First-principles data

## CaCr3O4 (space group #223), carriers: holes
hybrid DFT (HSE06) results
remark: without spin-orbit coupling
smallest eigenvalue of the HSE06 hole effective mass tensor: 6.86 m0
HSE06 hole effective mass along the heaviest direction: 6.86 m0
assured hole DOS mass mdh calculated with the HSE06 hybrid functional: 6.95 m0
valence-band Nv*K* at the HSE06 level: 1.5
assured p-type complexity factor at the HSE06 level: 0.4
minimum same-k energy spacing between the topmost valence band and the next near the valence band maximum in HSE06: 0.18 eV

## IrSiSe (space group #14), carriers: holes
hybrid DFT (HSE06) results
smallest eigenvalue of the HSE06 hole effective mass tensor: 0.32 m0
HSE06 hole effective mass along the heaviest direction: 1.81 m0
assured hole DOS mass mdh calculated with the HSE06 hybrid functional: 0.73 m0
valence-band Nv*K* at the HSE06 level: 1.8
assured p-type complexity factor at the HSE06 level: 1.8
minimum same-k energy spacing between the topmost valence band and the next near the valence band maximum in HSE06: 0.05 eV

## Ge2SiAs3 (space group #12), carriers: holes
hybrid DFT (HSE06) results
smallest eigenvalue of the HSE06 hole effective mass tensor: 0.21 m0
HSE06 hole effective mass along the heaviest direction: 6.57 m0
assured hole DOS mass mdh calculated with the HSE06 hybrid functional: 1.79 m0
valence-band Nv*K* at the HSE06 level: 7.1
assured p-type complexity factor at the HSE06 level: 7.1
minimum same-k energy spacing between the topmost valence band and the next near the valence band maximum in HSE06: 0.36 eV

## ZrNb2WO4(AsO4)4 (space group P4), carriers: holes
hybrid DFT (HSE06) results
smallest eigenvalue of the HSE06 hole effective mass tensor: 0.20 m0
assured hole DOS mass mdh calculated with the HSE06 hybrid functional: 3.40 m0
valence-band Nv*K* at the HSE06 level: 20.2
assured p-type complexity factor at the HSE06 level: 13.7
minimum same-k energy spacing between the topmost valence band and the next near the valence band maximum in HSE06: 0.30 eV

## Be2(NH3)B2N2F4 (space group #1), carriers: holes
hybrid DFT (HSE06) results
smallest eigenvalue of the HSE06 hole effective mass tensor: 0.63 m0
assured hole DOS mass mdh calculated with the HSE06 hybrid functional: 2.60 m0
valence-band Nv*K* at the HSE06 level: 4.5
assured p-type complexity factor at the HSE06 level: 4.5
minimum same-k energy spacing between the topmost valence band and the next near the valence band maximum in HSE06: 2.67 eV

## gamma-germanium selenide (space group #186), carriers: holes
hybrid DFT (HSE06) results
smallest eigenvalue of the HSE06 hole effective mass tensor: 0.34 m0
HSE06 hole effective mass along the heaviest direction: 0.64 m0
assured hole DOS mass mdh calculated with the HSE06 hybrid functional: 0.78 m0
valence-band Nv*K* at the HSE06 level: 2.0
assured p-type complexity factor at the HSE06 level: 2.0
minimum same-k energy spacing between the topmost valence band and the next near the valence band maximum in HSE06: 0.68 eV

## ordered ZrTe0.25S2.75 (space group #6), carriers: holes
hybrid DFT (HSE06) results
smallest eigenvalue of the HSE06 hole effective mass tensor: 0.13 m0
assured hole DOS mass mdh calculated with the HSE06 hybrid functional: 1.69 m0
valence-band Nv*K* at the HSE06 level: 10.0
assured p-type complexity factor at the HSE06 level: 10.0
minimum same-k energy spacing between the topmost valence band and the next near the valence band maximum in HSE06: 0.81 eV

## CuZn2InS4 (space group #82), carriers: holes
hybrid DFT (HSE06) results
smallest eigenvalue of the HSE06 hole effective mass tensor: 1.04 m0
HSE06 hole effective mass along the heaviest direction: 1.04 m0
hole density-of-states effective mass (HSE06): 1.98 m0
assured hole DOS mass mdh calculated with the HSE06 hybrid functional: 1.98 m0
valence-band Nv*K* at the HSE06 level: 2.6
assured p-type complexity factor at the HSE06 level: 2.6

## tetragonal Ba2YCu3O6 (space group #123), carriers: holes
hybrid DFT (HSE06) results
remark: without spin-orbit coupling
smallest eigenvalue of the HSE06 hole effective mass tensor: 1.61 m0
HSE06 hole effective mass along the heaviest direction: 39.97 m0
hole density-of-states effective mass (HSE06): 7.80 m0
assured hole DOS mass mdh calculated with the HSE06 hybrid functional: 7.80 m0
valence-band Nv*K* at the HSE06 level: 6.0
assured p-type complexity factor at the HSE06 level: 6.0

## Cs4AgPO4 (space group P21/c), carriers: holes
hybrid DFT (HSE06) results
smallest eigenvalue of the HSE06 hole effective mass tensor: 1.46 m0
assured hole DOS mass mdh calculated with the HSE06 hybrid functional: 3.92 m0
valence-band Nv*K* at the HSE06 level: 1.3
assured p-type complexity factor at the HSE06 level: 1.3
minimum same-k energy spacing between the topmost valence band and the next near the valence band maximum in HSE06: 0.16 eV

## ordered W0.5Mo0.5Se2 (space group #187), carriers: holes
hybrid DFT (HSE06) results
smallest eigenvalue of the HSE06 hole effective mass tensor: 0.38 m0
HSE06 hole effective mass along the heaviest direction: 4.78 m0
hole density-of-states effective mass (HSE06): 0.74 m0
assured hole DOS mass mdh calculated with the HSE06 hybrid functional: 0.70 m0
valence-band Nv*K* at the HSE06 level: 1.6
assured p-type complexity factor at the HSE06 level: 1.5

## pyrochlore scandium pyrogermanate, carriers: holes
hybrid DFT (HSE06) results
smallest eigenvalue of the HSE06 hole effective mass tensor: 2.15 m0
HSE06 hole effective mass along the heaviest direction: 2.15 m0
hole density-of-states effective mass (HSE06): 9.87 m0
assured hole DOS mass mdh calculated with the HSE06 hybrid functional: 5.46 m0
valence-band Nv*K* at the HSE06 level: 9.8
assured p-type complexity factor at the HSE06 level: 4.6